Boltzmann equation in the hybrid HSE06 predicts that SnV3O9 (Cc) (temperature: 50) (remark: without scattering by spins) has an orientationally averaged κph at T = 50 K from the BTE with HSE06 force constants of 7.69 W/m·K, a lattice thermal conductivity along the least conductive direction at 50 K (BTE, HSE06) of 6.94 W/m·K and a κph anisotropy ratio (max/min, 50 K, HSE06-BTE) of 1.30.